First-principles data

Formula, Symmetry, Functional, Remark, Formation energy [eV per atom], lab value
cubic YOH, F-43m, RPA@r2SCAN, doubtful: it includes the strain energy of another functional's geometry, -2.5, -
trigonal Al3B3N4As2, P3m1, PET-OMAD-S (machine-learned potential), -, -0.5, -
triclinic C6H2B2Cl2O4, P-1, r2SCAN+D4, -, -0.9, -
orthorhombic Pb2ZnSSe2, Cmc21, AM05, doubtful: it includes the strain energy of another functional's geometry, -0.5, -
monoclinic Ba2Si3O8, C2/m, RPA@r2SCAN, -, -3.0, Ba2Si3O8 (P21/c): formation enthalpy = -965.4 kcal/mol (298 K)
In2Al3As3Bi2, Imm2, OFR2, doubtful: it includes the strain energy of another functional's geometry, -0.2, -
monoclinic CaNb2S6, C2/m, MS-B86bl, -, -1.0, -
monoclinic Li2CdSiSe3Te, Cm, DFT-PBEsol, -, -0.7, -